First-principles data

Q: What does a learned potential, on slabs that it relaxed and DFT didn't give for La4Ir6O19 (I23)?
A: The mean surface energy of the equilibrium shape, from slabs that a learned potential relaxed and DFT didn't is 1.615 J/m², the share of the equilibrium shape on its main form of face, from slabs that a learned potential relaxed and DFT didn't is 46 %, the flatness of the equilibrium shape, from slabs that a learned potential relaxed and DFT didn't is 1, the elongation of the equilibrium shape, from slabs that a learned potential relaxed and DFT didn't is 1 and the sphericity of the equilibrium shape, from slabs that a learned potential relaxed and DFT didn't is 0.98.

Q: What does a learned potential, on slabs that it relaxed and DFT didn't give for the calcium hafnium oxide Ca2HfO4 (#55)?
A: The mean surface energy of the equilibrium shape, from slabs that a learned potential relaxed and DFT didn't is 1.35 J/m², the share of the equilibrium shape on its main form of face, from slabs that a learned potential relaxed and DFT didn't is 32 %, the flatness of the equilibrium shape, from slabs that a learned potential relaxed and DFT didn't is 1.003, the elongation of the equilibrium shape, from slabs that a learned potential relaxed and DFT didn't is 1.26 and the sphericity of the equilibrium shape, from slabs that a learned potential relaxed and DFT didn't is 0.92.

Task: estimate the a learned potential, on slabs that it relaxed and DFT didn't result for celestite (strontium sulfate).
Answer: mean surface energy of the equilibrium shape, from slabs that a learned potential relaxed and DFT didn't 0.56 J/m², share of the equilibrium shape on its main form of face, from slabs that a learned potential relaxed and DFT didn't 45 %, flatness of the equilibrium shape, from slabs that a learned potential relaxed and DFT didn't 1.11, elongation of the equilibrium shape, from slabs that a learned potential relaxed and DFT didn't 1.07 and sphericity of the equilibrium shape, from slabs that a learned potential relaxed and DFT didn't 0.891

Task: estimate the a learned potential, on slabs that it relaxed and DFT didn't result for β-K2SO4-type barium orthosilicate.
Answer: mean surface energy of the equilibrium shape, from slabs that a learned potential relaxed and DFT didn't 0.91 J/m², share of the equilibrium shape on its main form of face, from slabs that a learned potential relaxed and DFT didn't 24 %, flatness of the equilibrium shape, from slabs that a learned potential relaxed and DFT didn't 1.12, elongation of the equilibrium shape, from slabs that a learned potential relaxed and DFT didn't 1.014 and sphericity of the equilibrium shape, from slabs that a learned potential relaxed and DFT didn't 0.95

Q: What does a learned potential, on slabs that it relaxed and DFT didn't give for the strontium manganese titanium oxide Sr3MnTi2O9 (#123)?
A: The mean surface energy of the equilibrium shape, from slabs that a learned potential relaxed and DFT didn't is 1.356 J/m², the share of the equilibrium shape on its main form of face, from slabs that a learned potential relaxed and DFT didn't is 30 %, the flatness of the equilibrium shape, from slabs that a learned potential relaxed and DFT didn't is 1, the elongation of the equilibrium shape, from slabs that a learned potential relaxed and DFT didn't is 1.02 and the sphericity of the equilibrium shape, from slabs that a learned potential relaxed and DFT didn't is 0.97.

Q: What does a learned potential, on slabs that it relaxed and DFT didn't give for the Tb-Rh-Sn compound TbRh3Sn2 (#164) (face: (0 0 1))?
A: The mean surface energy of the equilibrium shape, from slabs that a learned potential relaxed and DFT didn't is 1.45 J/m², the share of the equilibrium shape on its main form of face, from slabs that a learned potential relaxed and DFT didn't is 56 %, the flatness of the equilibrium shape, from slabs that a learned potential relaxed and DFT didn't is 1.24, the elongation of the equilibrium shape, from slabs that a learned potential relaxed and DFT didn't is 1, the sphericity of the equilibrium shape, from slabs that a learned potential relaxed and DFT didn't is 0.92 and the share of the equilibrium shape on {001}, from slabs that a learned potential relaxed and DFT didn't is 1 %.

Q: What does a learned potential, on slabs that it relaxed and DFT didn't give for ullmannite-type PdSbS?
A: The mean surface energy of the equilibrium shape, from slabs that a learned potential relaxed and DFT didn't is 0.763 J/m², the share of the equilibrium shape on its main form of face, from slabs that a learned potential relaxed and DFT didn't is 90 %, the flatness of the equilibrium shape, from slabs that a learned potential relaxed and DFT didn't is 1, the elongation of the equilibrium shape, from slabs that a learned potential relaxed and DFT didn't is 1 and the sphericity of the equilibrium shape, from slabs that a learned potential relaxed and DFT didn't is 0.85.

Task: estimate the a learned potential, on slabs that it relaxed and DFT didn't result for the calcium nickel oxide Ca2Ni3O8 (#12) (face: (1 0 0)).
Answer: mean surface energy of the equilibrium shape, from slabs that a learned potential relaxed and DFT didn't 1.29 J/m², share of the equilibrium shape on its main form of face, from slabs that a learned potential relaxed and DFT didn't 32 %, flatness of the equilibrium shape, from slabs that a learned potential relaxed and DFT didn't 1.03, elongation of the equilibrium shape, from slabs that a learned potential relaxed and DFT didn't 1.22, sphericity of the equilibrium shape, from slabs that a learned potential relaxed and DFT didn't 0.93 and share of the equilibrium shape on {100}, from slabs that a learned potential relaxed and DFT didn't 7 %

Task: estimate the a learned potential, on slabs that it relaxed and DFT didn't result for Nb3W(PO4)6 (R3) (face: (1 0 4)).
Answer: mean surface energy of the equilibrium shape, from slabs that a learned potential relaxed and DFT didn't 1.00 J/m², share of the equilibrium shape on its main form of face, from slabs that a learned potential relaxed and DFT didn't 29 %, flatness of the equilibrium shape, from slabs that a learned potential relaxed and DFT didn't 1.033, elongation of the equilibrium shape, from slabs that a learned potential relaxed and DFT didn't 1, sphericity of the equilibrium shape, from slabs that a learned potential relaxed and DFT didn't 0.96 and share of the equilibrium shape on {104}, from slabs that a learned potential relaxed and DFT didn't 18 %

Task: estimate the a learned potential, on slabs that it relaxed and DFT didn't result for the aluminum chromium oxide AlCr2O6 (#150) (face: (0 0 1)).
Answer: mean surface energy of the equilibrium shape, from slabs that a learned potential relaxed and DFT didn't 0.70 J/m², share of the equilibrium shape on its main form of face, from slabs that a learned potential relaxed and DFT didn't 54 %, flatness of the equilibrium shape, from slabs that a learned potential relaxed and DFT didn't 1.6, elongation of the equilibrium shape, from slabs that a learned potential relaxed and DFT didn't 1, sphericity of the equilibrium shape, from slabs that a learned potential relaxed and DFT didn't 0.86 and share of the equilibrium shape on {001}, from slabs that a learned potential relaxed and DFT didn't 0.00 %

Task: estimate the a learned potential, on slabs that it relaxed and DFT didn't result for Sr3MgSi2O8 (C2/c).
Answer: mean surface energy of the equilibrium shape, from slabs that a learned potential relaxed and DFT didn't 1.23 J/m², share of the equilibrium shape on its main form of face, from slabs that a learned potential relaxed and DFT didn't 32 %, flatness of the equilibrium shape, from slabs that a learned potential relaxed and DFT didn't 1.06, elongation of the equilibrium shape, from slabs that a learned potential relaxed and DFT didn't 1.03 and sphericity of the equilibrium shape, from slabs that a learned potential relaxed and DFT didn't 0.932

Q: What does a learned potential, on slabs that it relaxed and DFT didn't give for the cesium vanadium oxide Cs2V5O13 (#107)?
A: The mean surface energy of the equilibrium shape, from slabs that a learned potential relaxed and DFT didn't is 0.50 J/m², the share of the equilibrium shape on its main form of face, from slabs that a learned potential relaxed and DFT didn't is 35 %, the flatness of the equilibrium shape, from slabs that a learned potential relaxed and DFT didn't is 1.17, the elongation of the equilibrium shape, from slabs that a learned potential relaxed and DFT didn't is 1 and the sphericity of the equilibrium shape, from slabs that a learned potential relaxed and DFT didn't is 0.93.